Calculated properties

With r²SCAN+rVV10, we obtain for C replacing Si at the bilayer graphene/C54 TiSi2(001) coincidence interface (substituting on the most compressed Si site, one solute atom per 0.59 nm², matched at 1:4 surface cells, rotated by 0.1°, graphene strained by -2.8% and -3.4%, with a the shortest axis and c the longest) (remark: not checked against measurements; an idealized interface, with no sites tried inside the graphene) a segregation energy from its most stable form, off the lattice sites beside an empty Si site, in bulk TiSi2 (negative if bound) of -0.44 eV.